| Crystal | Symmetry | Case | Theory | Remark | Result |
|---|---|---|---|---|---|
| Ga2AuCuTa8 | P422, #89 | - | PBEsol | - | cell volume per atom 16.7 Å³/atom |
| Mn4FePtNi4 | - | (110) film, about 9 Å thick (on the ordered crystal's own axes), with Co for the outermost Mn | HISS | - | calculated band gap E_g 0.00 eV |
| TiAgAl2 | P4mm | - | PBEsol | - | bulk modulus B_0 108 GPa |
| VMg3O4 | Cmmm, #65 | point defect Ta_V, 1/4 substitution | r2SCAN+rVV10 | - | calculated max. energy gap near E_F 0.477 eV; calculated energy separation between the highest filled and lowest empty states 0.477 eV |
| Ir3InAl2 | P4/mmm | (110) surface, 8.4 Å film | PBEsol | - | DOS near E_F (about ±0.2 eV) 0.580 states/eV per atom |
| MgGa2SiN4 | I-42m | (100) surface, 9.1 Å film | PBEsol+D3(BJ) | doubtful: it includes the strain energy of another functional's geometry | surface energy γ 3.82 J/m^2 |
| Ta4Nb | I4/m | neutral Ta-on-Nb antisite, 25-atom cell, Nb-rich | PBEsol | - | defect formation enthalpy ΔH_f 0.03 eV |
| PbPo | Fm-3m | (001) surface, 16.4 Å film | HSE12s | - | calculated band gap E_g 0.71 eV |
| GaCrSe3 | Cmc21, #36 | 2D sheet, 2-layer slab | HSE06 | - | calculated band gap E_g 1.31 eV |
| TiB | Pnma, #62 | point defect Pb_Ti, 25% Pb doping | HSE06 | - | DOS near E_F (about ±0.4 eV) 0.221 states/eV per atom |
| Ag2S3(1 0 0) | Fdd2, #43 | 15.0 Å thick | r²SCAN | - | IP 5.48 eV |
| PdFe4Ni2 | P-1 | - | r²SCAN | - | DOS near E_F (about ±0.4 eV) 0.697 states/eV per atom; near-E_F spin polarization -62.56 %; maximum atom-resolved spin moment 3.047 μB |
| Ga3PtSr3Ge2 | P31m, #157 | point defect Pt_Ga^{×}, 27-atom supercell, elemental reference states | PBEsol | - | defect formation enthalpy ΔH_f -0.11 eV |
| Bi4SeTe5 | Imm2, #44 | - | SevenNet-0 (machine-learned potential) | - | E_form -0.13 eV atom⁻¹ |
| In2Cu2Sb | C2/m, #12 | point defect Pt_Cu, 1/12 substitution | TM | - | DOS near E_F (about ±0.4 eV) 0.410 states/eV per atom |
| NiSrK2N6O12 | Fm-3, #202 | point defect Sr_K^{×}, periodic cell with 44 atoms | r²SCAN | doubtful | net magnetic moment of the simulation cell (spin only) 5 μB |
| Zn8S3Se2Te3 | Pm, #6 | - | PBEsol | - | length of lattice vector a 6.965 Å; b 4.034 Å; cell parameter along the c axis 13.36 Å |
| GaPtMg2O6 | R3, #146 | point defect V_Mg^{×} (site 1 of 2), 40-atom supercell, elemental reference states | HSE06 | doubtful: it includes the strain energy of another functional's geometry | defect formation enthalpy ΔH_f 9.00 eV |
| NbTiHf2N4 | I-4m2, #119 | point defect V_Hf^{×} (site 1 of 2), periodic cell with 32 atoms | PBEsol | - | DOS near E_F (about ±0.4 eV) 0.377 states/eV per atom |
| BiLuO4 | P21/c, #14 | - | SevenNet-0 (machine-learned potential) | without LO-TO splitting | top zone-centre optical mode 623 cm⁻¹ |
| Sn2TaHf2Se10 | C2/m, #12 | point defect V_Se^{×} (next to 2 Hf and 1 Sn), periodic cell with 45 atoms | r²SCAN | doubtful: the cells may differ in a second way, such as a distortion that only some of them made, so their differences needn't come from the stated change | DOS near E_F (about ±0.4 eV) 0.208 states/eV per atom |
| Cr2Pd3Pt3 | Fmmm | - | r²SCAN | - | DOS near E_F (about ±0.4 eV) 1.159 states/eV per atom; near-E_F spin polarization 43.50 %; G_VRH 78.55 GPa; VRH-averaged elastic modulus E 207.8 GPa; maximum atom-resolved spin moment 3.279 μB; energy of mixing ΔE_mix (reference states: CrPt3 and CrPd3, both in space group Pm-3m) -14.85 meV/atom |
| IrLaO4 | P21/c, #14 | point defect Rh_Ir, 1/4 substitution | r²SCAN | doubtful: differences from other cells or methods may come from unequal k-meshes, smearings or other settings | maximum atom-resolved spin moment 1.002 μB |
| TaTi3(1 0 0) | Imm2, #44 | 8.4 Å thick | rev-vdW-DF2 | - | electron work function 3.54 eV |
| Ge5SSe3Te(11-20) | R3m, #160 | 7.9 Å thick | HSE06 | - | EA 3.86 eV |
| ZnC4H2O4 | C2/c, #15 | point defect P_C (next to 1 H), 1/16 substitution | HSE06 | doubtful | calculated max. energy gap near E_F 2.157 eV |
| Ga2PdSr(11-20) | R-3m, #166 | 10.8 Å thick | LDA | - | electron work function 3.90 eV |
| NiCu3Sr2As4 | P-4m2, #115 | point defect V_As^{×} (site 2 of 3), periodic cell with 30 atoms | PBEsol | - | DOS near E_F (about ±0.4 eV) 0.464 states/eV per atom |
| AgCuF6 | R-3 | Zn substituting for Cu, 1 in 4 | HSE06 | - | substitution energy -0.55 eV |
| Sn2GaZr5 | I4/mcm, #140 | - | PBEsol | - | DOS near E_F (about ±0.4 eV) 0.950 states/eV per atom; G_VRH 58.96 GPa; VRH-averaged elastic modulus E 151.6 GPa; C11 223.9 GPa; C12 87.58 GPa; C13 67.38 GPa |
| SnAg2Ba5 | Fmmm, #69 | point defect Pb_Ag, 1/8 substitution | LDA | - | DOS near E_F (about ±0.4 eV) 0.867 states/eV per atom |
| boron disulfide (BS₂) | P2₁/c, no. 14 | Zn on the B site (site 2 of 2), 1 of 8 replaced | mBEEF | - | net magnetic moment of the simulation cell (spin only) 0.999 μB; maximum atom-resolved spin moment 0.313 μB |